Simulation summary

B3LYP-D4/C-PCM with no outer waters run on [Ni(C₂H₂N₃)(H₂O)₅]⁺ cation in water, octahedral, triplet, ligand bound by 1 ring N; ligand, in any protonation state: 1,2,3-triazole finished: Ni–N(ring) distance = 2.009 Å, shortest Ni–O(water) distance = 2.093 Å, maximum Ni–O(water) bond length = 2.118 Å
B3LYP-D4/C-PCM with no outer waters run on [Ni(C₃H₄N₂)(OH)(H₂O)₄]⁺ cation in water, octahedral, triplet, ligand bound by 1 ring N, protonated at ring N; ligand, in any protonation state: imidazole finished: Ni–N(ring) distance = 2.045 Å, Ni–OH bond length = 2.007 Å, shortest Ni–O(water) distance = 2.135 Å, maximum Ni–O(water) bond length = 2.189 Å